At the HSE06 hybrid DFT level, interstitial hydrogen in low-density amorphous InGaZnO$_{4}$ (5.53 g/cm³) (168-atom supercell, sample 7) (remark: a learned potential made the glass; the activation energy is too high, to judge by measurements) shows a long-range migration barrier from the lowest-energy site, charge state +1 of 1.27 eV.